DFT results

Crystal, Symmetry, Case, Functional, ω at 50% κph accumulation (100 nm grains) [cm-1], ω at 90% κph accumulation (100 nm grains) [cm-1]
ZnScAlS₄, #74, at 600 K, r2SCAN meta-GGA, 66, 183
K₂Na₄Be₂O₅, #136, at 300 K, r2SCAN meta-GGA, 69, 199
Sr₂BiInO₆, #14, at 600 K, r2SCAN meta-GGA, 62, 328
MgZnNiTi₃O₉, #143, at 300 K, r²SCAN+U, 88, 212
Eu₂TiO₅, #62, at 600 K, r2SCAN meta-GGA, 66, 290
post-perovskite CaPtO₃, -, at 300 K, r2SCAN meta-GGA, 133, 321
AgScSnS₄, #74, at 600 K, r2SCAN meta-GGA, 41, 204
EuMg₂Bi₂, #164, at 300 K, r²SCAN+rVV10, 55, 78
LaCrTeO₆, #163, at 600 K, r²SCAN+U, 83, 326
Zn2Ge3O8, C2/m, at 600 K, r2SCAN meta-GGA, 84, 328
SrGeS2, Pmc21, at 300 K, r2SCAN meta-GGA, 63, 163
Mg₃MnN₄, #31, at 300 K, r2SCAN meta-GGA, 132, 267